Simulation summary

PBEsol run on (11-20) SnFeLa2O6 surface in R-3, 11.6 Å film (remark: not the ground state) finished: ionization potential = 4.6 eV